DFT results

Crystal & Space group & Case & Functional & Remark & Surface energy per unit area [J m⁻²] & experimental value \\
\hline
HfSiC2 & P3m1 & (11-20) surface, 10.1 Å film & WC & doubtful: it includes the strain energy of another functional's geometry & 1.54 & - \\
hcp nickel(0001) & - & thickness t = 4.0 Å & DFT (LDA) & - & 2.38 & Ni (Fm-3m): mean surface energy 1.82 J/m² \\
PtNiGe(100) & I-4m2, #119 & thickness t = 5.8 Å & MACE-MPA-0 (machine-learned potential) & doubtful & 1.18 & - \\
GeSiO4 & P21/c & (010) surface, 4.3 Å film & PET-OMAD-S (machine-learned potential) & - & 1.09 & - \\
fcc indium(001) & - & thickness t = 21.1 Å & DFT-PBE & doubtful: it includes the strain energy of another functional's geometry & 0.31 & In (phase not stated): mean surface energy 0.674 J/m² (high temperature, printed temperature unit doubtful) \\
Sr2Cu6P5 & I4/mmm & (101) surface, 12.2 Å film & r2SCAN+D4+SOC & doubtful: it includes the strain energy of another functional's geometry & 1.12 & - \\
PdNiGeSi(100) & Pmn21, #31 & thickness t = 3.5 Å & DFT-r2SCAN & doubtful: it includes the strain energy of another functional's geometry & 1.25 & - \\
cadmium metagermanate(11-20) & R-3c, #167 & thickness t = 5.3 Å & rev-vdW-DF2 & doubtful: it includes the strain energy of another functional's geometry & 0.80 & - \\
ScInN2 & P3m1 & (11-20) surface, 7.1 Å film & DFT-PBEsol & doubtful: it includes the strain energy of another functional's geometry & 1.53 & - \\
Hg3Zn2SeTe4 & R3m & (11-20) surface, 8.8 Å film & DFT-PBEsol & - & 0.15 & - \\
CdSiBi2(110) & I-42d, #122 & thickness t = 6.9 Å & DFT-PBE & doubtful: it includes the strain energy of another functional's geometry & 0.34 & - \\
cadmium telluride(110) & - & thickness t = 9.4 Å & PET-OMat-S (machine-learned potential) & - & 0.19 & - \\